DFT results

According to r²SCAN + SOC, holes in K4Be3O5 in C2/c (remark: The holes are so heavy that they may hop rather than move in bands, which the calculation assumes) has a Seebeck coefficient at 300 K (doping 1e+18 per cm³) of 781 μV/K, a Seebeck coefficient at 300 K (doping 1e+19 per cm³) of 583 μV/K, a Seebeck coefficient at 300 K (doping 1e+20 per cm³) of 384 μV/K and a Seebeck coefficient at 300 K (doping 1e+21 per cm³) of 187 μV/K.
At the r²SCAN + SOC level, hole-type charge carriers in Th$_{2}$AlH$_{4}$ in I4/mcm (remark: The undoped crystal's own electrons and holes change the coefficient by 10 μV/K or more up to 10²¹ per cm³ at 300 K, up to 10²¹ at 600 K and up to 10²¹ at 900 K, and the second set's often at heavier doping and lower temperature too. Those values hang on the overlap, and on giving electrons and holes the same relaxation time. r2SCAN can close a real gap. HSE06 gives these bands no gap) shows a Seebeck coefficient at 600 K (doping 1e+18 per cm³) of 6 μV/K, a Seebeck coefficient at 600 K (doping 1e+19 per cm³) of 6 μV/K, a Seebeck coefficient at 600 K (doping 1e+20 per cm³) of 6 μV/K and a Seebeck coefficient at 600 K (doping 1e+21 per cm³) of 4 μV/K.